DFT results

Q: What does PBE0-D3(BJ) on r2SCAN+rVV10 geometries give for the reaction Si-O + H2S → Si-SH + H-O of one molecule with one Si-O bond in vitreous HfSiO₄ (at one 1.62 Å bond picked as typical, with the attacked Si bonded to 4 O, and the leaving O to 2 Si at an angle of 138° to the bond) (remark: barely checked against measurements; a learned potential made the glass; probably about 0.2 eV too low, to judge by coupled cluster on molecules; the search is unsure in glasses with a metal)?
A: The energy of the activated complex relative to the free gas and the bare glass is 2.45 eV and the Ea (from the molecule's lowest state next to the bond) is 2.51 eV.

Q: What does r2SCAN on r2SCAN+rVV10 geometries give for the reaction Zn-O + H2 → Zn-H + H-O of one molecule with one Zn-O bond in vitreous Zn₂SiO₄ (at one 2.07 Å bond picked as typical, with the attacked Zn bonded to 5 O, and the leaving O to 1 Si and 3 Zn at angles of 96°, 117° and 121° to the bond) (remark: barely checked against measurements; a learned potential made the glass; probably about 0.2 eV too low, to judge by coupled cluster on molecules; the search is unsure in glasses with a metal; reducing the cations instead may be far more favourable; a higher saddle may lie on the way)?
A: The energy of the activated complex relative to the free gas and the bare glass is 1.94 eV and the Ea (from the molecule's lowest state next to the bond) is 1.03 eV.

Task: estimate the PBE0-D3(BJ) on r2SCAN+rVV10 geometries result for the reaction Zr-O + HBr → Zr-Br + H-O of one molecule with one Zr-O bond in amorphous ZrO2 (lowest found in a search over such bonds) (remark: barely checked against measurements; a learned potential made the glass; probably about 0.2 eV too low, to judge by coupled cluster on molecules; the search is unsure in glasses with a metal; the molecule may have easier ways to react).
Answer: energy of the activated complex relative to the free gas and the bare glass 1.12 eV

Q: What does PBE0-D3(BJ) on r2SCAN+rVV10 geometries give for the reaction Si-O + NH3 → Si-NH2 + H-O of one molecule with one Si-O bond in amorphous SiOₓ with x = 1.5 (modelled as Si44O66) (at one 1.63 Å bond picked as typical, with the attacked Si bonded to 4 O, and the leaving O to 2 Si at an angle of 156° to the bond) (remark: barely checked against measurements; the glass is a bond-switching model; probably about 0.2 eV too low, to judge by coupled cluster on molecules)?
A: The energy of the activated complex relative to the free gas and the bare glass is 1.69 eV and the Ea (from the molecule's lowest state next to the bond) is 2.04 eV.

Task: estimate the rev-vdW-DF2 on r2SCAN+rVV10 geometries result for the reaction Si-O + HCl → Si-Cl + H-O of one molecule with one Si-O bond in amorphous SiO2 of ordinary density, built by bond switching (mean over 3 typical bonds) (remark: barely checked against measurements; the glass is a bond-switching model; probably about 0.2 eV too low, to judge by coupled cluster on molecules; at some sites the attacked bond doesn't fully break).
Answer: energy of the activated complex relative to the free gas and the bare glass 1.82 eV and Ea (from the molecule's lowest state next to the bond) 1.76 eV

Task: estimate the rev-vdW-DF2 on r2SCAN+rVV10 geometries result for the reaction Si-CH3 + CH3OH → Si-OCH3 + CH4 of one molecule with one Si-CH3 bond in Si₂₂C₂₂O₃₃H₆₆ supercell representing low-k OSG (SiCOH) with one terminal methyl per Si (mean over 3 typical bonds) (remark: barely checked against measurements; the glass is a bond-switching model; probably about 0.2 eV too low, to judge by coupled cluster on molecules).
Answer: energy of the activated complex relative to the free gas and the bare glass 1.90 eV and Ea (from the molecule's lowest state next to the bond) 2.01 eV

Task: estimate the r2SCAN+rVV10 result for the reaction Si-O + H2S → Si-SH + H-O of one molecule with one Si-O bond in amorphous SiOCN containing 11 atomic percent hydrogen (modeled as Si₄₀O₄₀N₁₈C₁₀H₁₄) (at one 1.63 Å bond picked for a low transition state, with the attacked Si bonded to 4 O, and the leaving O to 2 Si at an angle of 144° to the bond) (remark: barely checked against measurements; the glass is a bond-switching model; probably about 0.2 eV too low, to judge by coupled cluster on molecules).
Answer: energy of the activated complex relative to the free gas and the bare glass 0.90 eV and Ea (from the molecule's lowest state next to the bond) 1.53 eV

Q: What does r2SCAN on r2SCAN+rVV10 geometries give for the reaction Al-O + NH3 → Al-NH2 + H-O of one molecule with one Al-O bond in amorphous LaAlO3 (at one 1.81 Å bond picked as typical, with the attacked Al bonded to 4 O, and the leaving O to 2 Al and 2 La at angles of 94°, 97° and 158° to the bond) (remark: barely checked against measurements; a learned potential made the glass; other bonds change too; probably about 0.2 eV too low, to judge by coupled cluster on molecules; the search is unsure in glasses with a metal; the attacked bond doesn't fully break)?
A: The energy of the activated complex relative to the free gas and the bare glass is 2.41 eV.

Task: estimate the r2SCAN on r2SCAN+rVV10 geometries result for the reaction Ti-O + NH3 → Ti-NH2 + H-O of one molecule with one Ti-O bond in vitreous SrTiO₃ (mean over 3 typical bonds) (remark: barely checked against measurements; a learned potential made the glass; probably about 0.2 eV too low, to judge by coupled cluster on molecules; the search is unsure in glasses with a metal; at some sites the attacked bond doesn't fully break).
Answer: energy of the activated complex relative to the free gas and the bare glass 2.16 eV

Q: What does PBE0-D3(BJ) on r2SCAN+rVV10 geometries give for the reaction Nb-O + HF → Nb-F + H-O of one molecule with one Nb-O bond in vitreous Nb₂O₅ (mean over 3 typical bonds) (remark: barely checked against measurements; a learned potential made the glass; probably about 0.2 eV too low, to judge by coupled cluster on molecules; the search is unsure in glasses with a metal; many such bonds gave no path; at some sites the attacked bond doesn't fully break; at some sites a higher saddle may lie on the way)?
A: The energy of the activated complex relative to the free gas and the bare glass is 0.59 eV.

Q: What does rev-vdW-DF2 on r2SCAN+rVV10 geometries give for the reaction Hf-O + H2 → Hf-H + H-O of one molecule with one Hf-O bond in vitreous HfAl₂O₅ (at one 1.93 Å bond picked for a low transition state, with the attacked Hf bonded to 7 O, and the leaving O to 2 Hf at an angle of 150° to the bond) (remark: barely checked against measurements; a learned potential made the glass; probably about 0.2 eV too low, to judge by coupled cluster on molecules; the search is unsure in glasses with a metal; the attacked bond doesn't fully break)?
A: The energy of the activated complex relative to the free gas and the bare glass is 1.48 eV and the Ea (from the molecule's lowest state next to the bond) is 0.86 eV.

Q: What does r2SCAN+rVV10 give for the reaction Mg(C5H5)2(g) + NH2* → NH(MgC5H5)* + C5H6(g) (exchange with a surface group; the two bonds swap partners) at a surface Al atom on otherwise bare AlN(10-10) (a neighbouring N bears H, 1.23 nm² cell) (remark: not checked against measurements; a higher saddle may lie on the way; a lower path may exist; crowded by its periodic images)?
A: The ΔETS with reactants at infinite separation as reference is -0.35 eV and the activation energy of the reverse reaction starting from the adsorbed products is 0.15 eV.